Computed values

At the HSE06 on r2SCAN geometries level, an O atom (bonded to 1 Ga and 1 Zn; to 1 In, 1 Ga and 1 Zn without the defect; 2.34 Å from the defect) at interstitial H (charge -1; as a hydroxyl; nearest metals Ga at 2.5 Å, In at 2.8 Å, Zn at 3.1 Å, Ga at 3.2 Å and Zn at 5.4 Å) in amorphous InGaZnO4 with a low mass density of 5.24 g cm⁻³ (remark: such values missed their lab check; a learned potential made the glass; it may ionize in a larger cell; metals trap two of the electrons, and in HSE06 such forms are almost never as stable as charge +1; includes a lasting rearrangement of the glass) shows a quadrupole coupling C_Q of ¹⁷O of 5.16 MHz. According to LAK on r2SCAN geometries, an O atom (bonded to 1 In and 3 Zn; 3.41 Å from the defect) at interstitial H (charge -1; as H on metal; nearest metals Zn at 1.7 Å, In at 1.8 Å, In at 2.7 Å, Zn at 3.3 Å and In at 3.4 Å) in amorphous mixed oxide of indium, gallium and zinc in the atomic proportions 1:3:6 (remark: such values missed their lab check; a learned potential made the glass; usually not the lowest form at this charge) has a quadrupole coupling C_Q of ¹⁷O of -1.84 MHz. At the r²SCAN level, an O atom (bonded to 1 Ga and 3 Zn; 2.89 Å from the defect) at an O vacancy holding one H (charge -1; as H on metal; the missing O was bonded to 4 Zn; nearest metals Zn at 1.7 Å, Zn at 2.1 Å, Zn at 2.2 Å, Zn at 2.7 Å and Ga at 3.1 Å) in amorphous Ga-Zn oxide (Ga:Zn = 1:5) (remark: such values missed their lab check; a learned potential made the glass; it may ionize in a larger cell; metals trap two of the electrons, and in HSE06 such forms are almost never as stable as charge +1; the sign means little, as η is near 1) shows a quadrupole coupling C_Q of ¹⁷O of 2.50 MHz and a field-gradient asymmetry η of 0.94. At the HSE06 on r2SCAN geometries level, an O atom (bonded to 2 In and 1 Ga; 3.22 Å from the defect) at an O vacancy (charge +2; the missing O was bonded to 4 In; nearest metals In at 2.1 Å, In at 2.5 Å, In at 2.6 Å, In at 2.7 Å and Zn at 3.6 Å) in amorphous mixed oxide of indium, gallium and zinc in the atomic proportions 2:1:1 (remark: such values missed their lab check; a learned potential made the glass) shows a quadrupole coupling C_Q of ¹⁷O of 4.82 MHz.